Computed values

Task: estimate the GGA-PBE result for CrCoCu (Imm2).
Answer: atomic volume 11.2 A^3/atom

Q: What does PBEsol+D3 give for ordered Sn0.75Si0.25O2 (C2/m, monoclinic)?
A: The atomic volume is 11.1 A^3/atom.